| Crystal | Space group | Functional | Shear modulus [GPa] | E [GPa] | Poisson's coefficient ν | Density [g cm⁻³] | Bulk modulus of elasticity [GPa] | Universal anisotropy index (5G_V/GR + KV/KR − 6) |
|---|---|---|---|---|---|---|---|---|
| Ca3Ge2Ni4 | #12 | r²SCAN | 33.4 | 87.6 | 0.31 | 5.07 | 75.1 | 1.9 |